DFT results

Within GAM, Sn2AlNi9 (I4/mmm) (ordered, space group I4/mmm, 56% unlike pairs) (remark: doubtful: it includes the strain energy of another functional's geometry) is found to have a relative energy vs. P4/mmm ordering of 3.852 meV atom⁻¹.
Within r2SCAN+D3(BJ), 3R-Nb2CS2 (uniaxial strain ε = +0.8% along [11-20]) is found to have a density of electronic states g(E) within roughly 0.2 eV on either side of the Fermi level of 0.312 states/eV per atom, a strain-induced change in total energy of 0.786 meV atom⁻¹ and a uniaxial stress σ (positive in tension) of 2.037 GPa.
Within DFT (r2SCAN), ZnHg5Se5Te (Pmm2) is found to have an atomic volume of 29 Å³ per atom.
Within GAM, CI5NS2 (P-1) is found to have a calculated smallest valence-to-conduction band gap at the same k-point of 1.408 eV.